Relaxed structures from a DFT study of the step N2H4 → NH2* + NH2* (N2H4 dissociates at its N-N bond) on bare Mo(110)

They can include metastable forms, forms that only their symmetry keeps from distorting, and reference structures, such as a clean host or a free molecule. Many lattices were held, and may come from another functional. Learned potentials proposed many of the starting structures, and made any amorphous part.

A slab (4 H, 64 Mo and 2 N atoms), relaxed in r2SCAN+rVV10 with the first 32 atoms held:
70
Lattice="10.8912 0 0 -3.6304 10.2683 0 0 0 19" pbc="T T F"
Mo 0.908 1.284 4.75
Mo 3.63 1.284 4.75
Mo 6.353 1.284 4.75
Mo 9.076 1.284 4.75
Mo 0 3.851 4.75
Mo 2.723 3.851 4.75
Mo 5.446 3.851 4.75
Mo 8.168 3.851 4.75
Mo -0.908 6.418 4.75
Mo 1.815 6.418 4.75
Mo 4.538 6.418 4.75
Mo 7.261 6.418 4.75
Mo -1.815 8.985 4.75
Mo 0.908 8.985 4.75
Mo 3.63 8.985 4.75
Mo 6.353 8.985 4.75
Mo 0 0 6.973
Mo 2.723 0 6.973
Mo 5.446 0 6.973
Mo 8.168 0 6.973
Mo -0.908 2.567 6.973
Mo 1.815 2.567 6.973
Mo 4.538 2.567 6.973
Mo 7.261 2.567 6.973
Mo -1.815 5.134 6.973
Mo 0.908 5.134 6.973
Mo 3.63 5.134 6.973
Mo 6.353 5.134 6.973
Mo -2.723 7.701 6.973
Mo 0 7.701 6.973
Mo 2.723 7.701 6.973
Mo 5.446 7.701 6.973
Mo 0.893 1.288 9.201
Mo 3.619 1.293 9.217
Mo 6.354 1.295 9.183
Mo 9.075 1.287 9.199
Mo 0.006 3.841 9.201
Mo 2.726 3.84 9.223
Mo 5.443 3.861 9.223
Mo 8.162 3.86 9.201
Mo -0.907 6.414 9.199
Mo 1.814 6.406 9.184
Mo 4.55 6.409 9.217
Mo 7.275 6.413 9.201
Mo -1.815 8.982 9.21
Mo 0.91 8.984 9.184
Mo 3.627 8.985 9.184
Mo 6.353 8.987 9.21
Mo 0.006 0.02 11.326
Mo 8.152 0.017 11.316
Mo -0.888 2.565 11.321
Mo 7.227 2.569 11.319
Mo 0.941 5.132 11.319
Mo 9.056 5.136 11.321
Mo 0.017 7.684 11.316
Mo 2.716 7.719 11.308
Mo 8.163 7.681 11.326
Mo 5.479 7.769 11.283
Mo -0.941 10.201 11.283
Mo 1.822 10.251 11.308
Mo 4.529 2.447 11.378
Mo 1.801 2.616 11.426
Mo 6.367 5.085 11.426
Mo 3.64 5.254 11.378
N 3.184 2.517 13.096
N 4.984 5.184 13.097
H 3.194 1.7 13.701
H 3.111 3.343 13.686
H 5.057 4.357 13.686
H 4.974 6 13.701

A slab (4 H, 64 Mo and 2 N atoms), relaxed in rev-vdW-DF2 with the first 32 atoms held:
70
Lattice="10.8912 0 0 -3.6304 10.2683 0 0 0 19" pbc="T T F"
Mo 0.908 1.284 4.75
Mo 3.63 1.284 4.75
Mo 6.353 1.284 4.75
Mo 9.076 1.284 4.75
Mo 0 3.851 4.75
Mo 2.723 3.851 4.75
Mo 5.446 3.851 4.75
Mo 8.168 3.851 4.75
Mo -0.908 6.418 4.75
Mo 1.815 6.418 4.75
Mo 4.538 6.418 4.75
Mo 7.261 6.418 4.75
Mo -1.815 8.985 4.75
Mo 0.908 8.985 4.75
Mo 3.63 8.985 4.75
Mo 6.353 8.985 4.75
Mo 0 0 6.973
Mo 2.723 0 6.973
Mo 5.446 0 6.973
Mo 8.168 0 6.973
Mo -0.908 2.567 6.973
Mo 1.815 2.567 6.973
Mo 4.538 2.567 6.973
Mo 7.261 2.567 6.973
Mo -1.815 5.134 6.973
Mo 0.908 5.134 6.973
Mo 3.63 5.134 6.973
Mo 6.353 5.134 6.973
Mo -2.723 7.701 6.973
Mo 0 7.701 6.973
Mo 2.723 7.701 6.973
Mo 5.446 7.701 6.973
Mo 0.895 1.29 9.196
Mo 3.618 1.292 9.21
Mo 6.352 1.294 9.18
Mo 9.075 1.287 9.194
Mo 0.006 3.842 9.195
Mo 2.726 3.84 9.217
Mo 5.442 3.861 9.217
Mo 8.163 3.859 9.195
Mo -0.906 6.414 9.194
Mo 1.816 6.407 9.18
Mo 4.55 6.409 9.21
Mo 7.274 6.411 9.196
Mo -1.816 8.98 9.204
Mo 0.909 8.984 9.18
Mo 3.629 8.985 9.18
Mo 6.354 8.989 9.203
Mo 0.006 0.019 11.321
Mo 8.151 0.019 11.31
Mo -0.888 2.566 11.316
Mo 7.227 2.57 11.315
Mo 0.941 5.131 11.315
Mo 9.057 5.136 11.315
Mo 0.017 7.682 11.31
Mo 2.716 7.721 11.304
Mo 8.162 7.682 11.321
Mo 5.481 7.768 11.275
Mo -0.943 10.201 11.275
Mo 1.822 10.249 11.304
Mo 4.528 2.451 11.371
Mo 1.799 2.62 11.417
Mo 6.369 5.082 11.417
Mo 3.64 5.251 11.371
N 3.179 2.509 13.09
N 4.989 5.192 13.09
H 3.188 1.68 13.694
H 3.109 3.34 13.69
H 5.059 4.362 13.69
H 4.981 6.021 13.694

A slab (4 H, 64 Mo and 2 N atoms), relaxed in PBEsol with the first 32 atoms held:
70
Lattice="10.8912 0 0 -3.6304 10.2683 0 0 0 19" pbc="T T F"
Mo 0.908 1.284 4.75
Mo 3.63 1.284 4.75
Mo 6.353 1.284 4.75
Mo 9.076 1.284 4.75
Mo 0 3.851 4.75
Mo 2.723 3.851 4.75
Mo 5.446 3.851 4.75
Mo 8.168 3.851 4.75
Mo -0.908 6.418 4.75
Mo 1.815 6.418 4.75
Mo 4.538 6.418 4.75
Mo 7.261 6.418 4.75
Mo -1.815 8.985 4.75
Mo 0.908 8.985 4.75
Mo 3.63 8.985 4.75
Mo 6.353 8.985 4.75
Mo 0 0 6.973
Mo 2.723 0 6.973
Mo 5.446 0 6.973
Mo 8.168 0 6.973
Mo -0.908 2.567 6.973
Mo 1.815 2.567 6.973
Mo 4.538 2.567 6.973
Mo 7.261 2.567 6.973
Mo -1.815 5.134 6.973
Mo 0.908 5.134 6.973
Mo 3.63 5.134 6.973
Mo 6.353 5.134 6.973
Mo -2.723 7.701 6.973
Mo 0 7.701 6.973
Mo 2.723 7.701 6.973
Mo 5.446 7.701 6.973
Mo 0.895 1.289 9.173
Mo 3.617 1.29 9.186
Mo 6.353 1.294 9.157
Mo 9.075 1.288 9.171
Mo 0.006 3.842 9.173
Mo 2.727 3.841 9.193
Mo 5.442 3.86 9.193
Mo 8.163 3.859 9.173
Mo -0.907 6.413 9.171
Mo 1.816 6.407 9.157
Mo 4.551 6.411 9.186
Mo 7.274 6.412 9.173
Mo -1.817 8.98 9.18
Mo 0.909 8.984 9.157
Mo 3.629 8.985 9.157
Mo 6.355 8.99 9.18
Mo 5.48 7.768 11.225
Mo -0.943 10.202 11.225
Mo 0.005 0.019 11.267
Mo 8.151 0.019 11.256
Mo 4.526 2.449 11.317
Mo -0.888 2.566 11.261
Mo 7.227 2.568 11.261
Mo 0.942 5.134 11.261
Mo 9.056 5.135 11.262
Mo 3.643 5.253 11.317
Mo 0.018 7.682 11.256
Mo 2.717 7.721 11.251
Mo 8.163 7.682 11.267
Mo 1.821 10.248 11.251
Mo 1.803 2.62 11.36
Mo 6.366 5.081 11.36
N 3.182 2.521 13.012
N 4.986 5.181 13.012
H 3.192 1.696 13.622
H 3.111 3.363 13.599
H 5.057 4.34 13.599
H 4.976 6.006 13.622
